Computed values

MgO in Fm-3m, (001)[100] shear loading, all other σij = 0 by r²SCAN => shortest interatomic distance d(Mg–O) at the highest stress for pairs that were neighbours before straining 2.04 Å, length of the longest original Mg–O bond at the stress maximum 2.35 Å
gaseous Mg(OMe)2⁻, doublet, anion of: dimethoxomagnesium by ωB97X-D3(BJ) => shortest center-to-ligand Mg-O distance 1.870 Å, max. central atom-ligand distance d(Mg-O) 1.877 Å, oxygen–magnesium–oxygen angle 119 degrees
gaseous [Mg(OiPr)2]2 by PBE0-D3(BJ) => min. d(Mg-O) (central atom–ligand) 1.778 Å, largest Mg-O separation between central Mg and a ligand O 1.933 Å, IAO charge on the central Mg 1.69 e, Q_Bader of the central Mg 1.75 e, separation of the two central atoms 2.864 Å
gaseous Mg(acac)2(py), acac: acetylacetonato, py: pyridine by PBE0-D3(BJ) => min. d(Mg-O) (central atom–ligand) 1.981 Å, largest Mg-O separation between central Mg and a ligand O 2.014 Å, R(Mg-N), central atom-ligand 2.200 Å, IAO charge on the central Mg 1.63 e, Q_Bader of the central Mg 1.77 e